Crystal & Symmetry & Method & Density of states within about 0.2 eV of the Fermi level [states/eV per atom] \\
\hline
Ir$_5$Cr & P-62m & optB88-vdW & 0.909 \\